DFT results

According to optB88-vdW on rev-vdW-DF2 geometries, an ordered monolayer of the amine C10H6F17N (R-NH2 → RNH2*, R = 1H,1H,2H,2H-perfluorodecyl) on clean Cu(110) single-crystal surface (3.72 molecules per nm², 2 per cell) (remark: not checked against measurements; noisy by about 0.05 eV) has a work function of the uncoated surface of 4.76 eV.
According to optB88-vdW on rev-vdW-DF2 geometries, an ordered monolayer of the thiol C12H23F3S (R-SH → RS* + ½ H2, R = 12,12,12-trifluorododecyl) on clean Al(111) single-crystal surface (4.84 molecules per nm², 1 per cell) (remark: not checked against measurements; noisy by about 0.05 eV) has a work function of the uncoated surface of 4.26 eV.
According to optB88-vdW on rev-vdW-DF2 geometries, an ordered monolayer of the phosphonic acid C18H39O3P (R-PO(OH)2 → RPO3* + H2, R = octadecyl) on clean Ta(110) single-crystal surface (4.35 molecules per nm², 1 per cell) (remark: not checked against measurements; noisy by about 0.05 eV) has a work function of the uncoated surface of 4.99 eV.
According to BEEF-vdW on rev-vdW-DF2 geometries, an ordered monolayer of the thiol C2H6S (R-SH → RS* + ½ H2, R = ethyl) on clean Ir(111) single-crystal surface (5.24 molecules per nm², 1 per cell) (remark: not checked against measurements) has a work function of the uncoated surface of 5.72 eV.